{"compound": "C16H13ClO2", "space_group": "P2_1", "method": "r²SCAN+rVV10", "conduction-band effective mass along b [m₀]": 2.9, "a-axis electron effective mass [m₀]": 23}
{"compound": "DyNaP2S6", "space_group": "P-1", "method": "DFT-HSE06", "remark": "4f levels left out", "theoretical lowest direct bandgap [eV]": 3.62}
{"compound": "Be4H7Cl", "space_group": "Pmn21", "method": "DFT-r2SCAN", "E_form [eV/atom]": -0.26}
{"compound": "V6F13", "space_group": "P-1", "method": "DFT-HSE06", "maximum absolute local magnetic moment on V (atomic-sphere integration) [Bohr magnetons]": 2.28}
{"compound": "FrLiCu2Cl4", "space_group": "I222", "method": "r²SCAN+rVV10", "me* [m₀]": 0.59}
{"compound": "ZnNiCoZr", "space_group": "F-43m", "method": "DFT-r2SCAN", "average volume per atom [Å³ per atom]": 13.9}
{"compound": "LiCrZrS4", "space_group": "Imma", "method": "DFT-r2SCAN", "conduction-band effective mass along b [m₀]": 0.33, "a-axis electron effective mass [m₀]": 0.77, "conduction-band effective mass along c [m₀]": 3.1}
{"compound": "PdPm2RaO5", "space_group": "P4/mbm", "method": "DFT-r2SCAN", "E_form [eV/atom]": -2.85}
{"compound": "Pu2UF8", "space_group": "C2/m", "method": "r²SCAN+U", "theoretical width of the forbidden gap in the insulating spin sub-band [eV]": 7.45}
{"compound": "Al2Au2Tb", "space_group": "P4/nmm", "method": "DFT-r2SCAN", "L*": 75, "redness (a*)": 7, "CIE b*": 4, "C*": 8}
{"compound": "Sc2In3Ga3", "space_group": "Pmmm", "method": "DFT-r2SCAN", "width of the hyperbolic frequency range [eV]": 0.00, "average interband contribution to Im(ε) in the 800–2500 nm range": 35}
{"compound": "Zr2RuGa8", "space_group": "P4/mmm", "method": "DFT-r2SCAN", "E_form [eV/atom]": -0.48}
{"compound": "C7H15NO3", "space_group": "P2_1", "method": "r²SCAN+rVV10", "conduction-band effective mass along c [m₀]": 1.5, "conduction-band effective mass along b [m₀]": 3.3, "conduction-band effective mass along the bc-plane normal [m₀]": 23}
{"compound": "MgICl", "space_group": "C2/m", "method": "r²SCAN+rVV10", "average volume per atom [Å³ per atom]": 28.4}
{"compound": "CuCo8", "space_group": "I4/mmm", "method": "DFT-r2SCAN", "Drude plasma energy ħΩ_p [eV]": 6.87, "square root of the mean-square Fermi velocity [×10⁵ m/s]": 5.61, "ρ·λ [×10⁻¹⁶ Ω m²]": 7.61, "lowest Drude plasma frequency [eV]": 6.83, "largest principal value of ωp [eV]": 6.94, "product of bulk resistivity and mean free path (ρ0λ) along the optimal axis [×10⁻¹⁶ Ω m²]": 6.59}
{"compound": "Cu2Ba5S6", "space_group": "Pbam", "method": "r²SCAN+rVV10", "conduction-band effective mass along c [m₀]": 0.28, "a-axis electron effective mass [m₀]": 0.68, "conduction-band effective mass along b [m₀]": 0.77}
{"compound": "Cu2Cd(SeO3)2Cl2", "space_group": "C2/c", "method": "r²SCAN+U", "average volume per atom [Å³ per atom]": 15.5}
{"compound": "C10H10N2O3", "space_group": "P-1", "method": "r²SCAN+rVV10", "modulus of rigidity (G) [GPa]": 8.7, "modulus of elasticity [GPa]": 23.0, "Poisson's ratio σ": 0.33, "crystallographic density Dx [g/cm³]": 1.63, "B [GPa]": 17.7, "universal anisotropy index (5G_V/GR + KV/KR − 6)": 7.5}
{"compound": "germanium monoxide", "space_group": "I4/m", "method": "r²SCAN+rVV10", "hydrostatic pressure coefficient of the energy gap [meV/GPa]": -396, "theoretical slope of Eg versus the natural logarithm of volume [eV]": 6.51, "theoretical volume deformation potential of the minimum direct band gap [eV]": 6.01, "B [GPa]": 16.4}
{"compound": "double perovskite TaAlCa2O6", "method": "DFT-r2SCAN", "mean net atomic charge of Ca from Bader analysis [e]": 1.60, "mean net atomic charge of Al from Bader analysis [e]": 2.60, "mean net atomic charge of Ta from Bader analysis [e]": 2.98, "mean net atomic charge of O from Bader analysis [e]": -1.46}
{"compound": "Ag2Na3KAs2", "space_group": "Pm", "method": "DFT-HSE06", "theoretical lowest direct bandgap [eV]": 1.52, "theoretical E_gap with SO coupling [eV]": 1.18}
{"compound": "RhCaP2O7", "space_group": "Imma", "method": "DFT-r2SCAN", "electric field gradient Vzz at Ca [×10²¹ V/m²]": -2.88, "quadrupole asymmetry parameter for calcium": 0.86, "size of the Ca NMR quadrupolar coupling CQ [MHz]": 2.84, "highest Ca NQR frequency [MHz]": 0.561, "electric field gradient Vzz at Rh [×10²¹ V/m²]": 6.71, "quadrupole asymmetry parameter for rhodium": 0.56}
{"compound": "GaPd5Y", "space_group": "P4/mmm", "method": "DFT-r2SCAN", "real part of the dielectric function at 633 nm": 9.4, "imaginary dielectric function ε2(633 nm)": 23}
{"compound": "Cr4InMnSe8", "space_group": "F-43m", "method": "DFT-r2SCAN", "electric field gradient Vzz at Mn [×10²¹ V/m²]": 0.00, "electric field gradient Vzz at In [×10²¹ V/m²]": 0.00, "electric field gradient Vzz at Cr [×10²¹ V/m²]": -0.94, "quadrupole asymmetry parameter for chromium": 0.00, "size of the Cr NMR quadrupolar coupling CQ [MHz]": 3.40, "highest Cr NQR frequency [MHz]": 1.70}